Simulation summary

Rh2O3(II)-type In₂O₃
functional: DFT-r2SCAN
enthalpy of formation: -1.81 eV per atom
lab value: In2O3 (Ia-3): formation enthalpy = -930.9 kJ/mol (298 K)

NaLiTaNbO6 (R3)
functional: DFT-r2SCAN
remark: doubtful: it includes the strain energy of another functional's geometry
enthalpy of formation: -2.87 eV per atom

Hf2Ti2VN5 (I4mm)
functional: DFT-PBE
remark: doubtful: it includes the strain energy of another functional's geometry
enthalpy of formation: -1.74 eV per atom

TiGePTe₂ (#160)
functional: rev-vdW-DF2
remark: doubtful: it includes the strain energy of another functional's geometry
enthalpy of formation: -0.35 eV per atom

Si₃GeS₄Se₄ (#1)
functional: PET-OMAD-S+D3(BJ) (machine-learned potential)
enthalpy of formation: -0.50 eV per atom

FeCl2 (R-3m)
functional: DFT-PBE
remark: doubtful: it includes the strain energy of another functional's geometry
enthalpy of formation: -0.74 eV per atom
lab value: formation enthalpy = -342 kJ/mol, or -1.18 eV/atom (298 K)

HfTiC₂ (#166)
functional: PET-MAD-S 1.6 (machine-learned potential)
enthalpy of formation: -1.07 eV per atom

LiSr₃AsO₆ (#167)
functional: DFT-r2SCAN
remark: doubtful: it includes the strain energy of another functional's geometry
enthalpy of formation: -2.60 eV per atom

spinel MgSc2Se4 (Fd-3m)
functional: PET-OMat-S (machine-learned potential)
enthalpy of formation: -1.57 eV per atom

In₄Al₄As₃PBi₄ (#44)
functional: DFT-PBEsol
enthalpy of formation: -0.06 eV per atom

MgZnCl4 (P2/m), sheet, 1 layer
functional: PBE+D3(BJ)
enthalpy of formation: -1.54 eV per atom

Ga₅AlAsSb₅ (#8)
functional: PET-OMat-S (machine-learned potential)
enthalpy of formation: -0.16 eV per atom

MgCd3Zn4O8 (Cm)
functional: MACE-MPA-0 (machine-learned potential)
enthalpy of formation: -1.54 eV per atom

Cd₂ZnTe₃ (#156)
functional: DFT-PBEsol
enthalpy of formation: -0.37 eV per atom

InZnSiN₃ (#9)
functional: PET-OMat-S (machine-learned potential)
enthalpy of formation: -0.51 eV per atom

InGaAl₂N₄ (#156)
functional: SevenNet-l3i5 (machine-learned potential)
enthalpy of formation: -0.75 eV per atom

Cd4TeSe3 (P63mc)
functional: DFT-PBE
remark: doubtful: it includes the strain energy of another functional's geometry
enthalpy of formation: -0.56 eV per atom

Y₂LuScTa₄O₁₆ (#5)
functional: MACE-MPA-0 (machine-learned potential)
enthalpy of formation: -3.39 eV per atom

Bi₂O₂BrCl (#74)
functional: r²SCAN+D3(BJ)
enthalpy of formation: -1.43 eV per atom

Sr₃CaSi₈ (#21)
functional: SCAN
remark: doubtful: it includes the strain energy of another functional's geometry
enthalpy of formation: -0.37 eV per atom

Be₂I₃Br (#8)
functional: PBE+D3(BJ)
enthalpy of formation: -0.89 eV per atom

Ga₄As₃P (#215)
functional: DFT (LDA)
enthalpy of formation: -0.35 eV per atom

Cd2HgSeTe2 (P3m1)
functional: DFT-PBE
remark: doubtful: it includes the strain energy of another functional's geometry
enthalpy of formation: -0.38 eV per atom

SnGeO₄ (#65)
functional: DFT-PBE
remark: doubtful: it includes the strain energy of another functional's geometry
enthalpy of formation: -1.57 eV per atom